{"compound": "LaCl3(10-10)", "system": "ligand transfer Cl* + HCOOH → HCOO* + HCl, which hands HCOO to a top La atom (originally bonded to 8 Cl), 1.96 nm² cell", "method": "ωB97M-V//r2SCAN+rVV10", "remark": "not checked against measurements", "adsorption energy before reaction (negative if bound) [eV]": -1.14, "reaction energy (from the separated reactants to the separated products) [eV]": -0.33, "reaction energy (from the separated reactants to the adsorbed products, before desorption) [eV]": -0.54, "desorption energy of the gaseous product [eV]": 0.21}